Calculated properties

Crystal & Case & Theory & Remark & Harmonic wavenumber [cm-1] \\
\hline
β-Si3N4(0001) with 6.0 NH2 and 6.0 NH per nm² & loss peak (mostly the N-H stretch of hydrogen-bonded NH2 bonded to Si) in the infrared difference spectrum (after less before, reacting groups only, field normal to the surface, 20 cm-1 line width) of the step N-Hf(NH2)(NMe2)2* + NH3 → N-Hf(NH2)2(NMe2)* + HNMe2 (earlier: Hf(NMe2)4 binds at N-H and loses NMe2 as HNMe2, then NH3 replaces the grafted group's NMe2 with NH2, releasing HNMe2), 1.5 nm² cell & r2SCAN+rVV10 & such values missed their lab check in r2SCAN+rVV10; the product may have lower forms & 3293 \\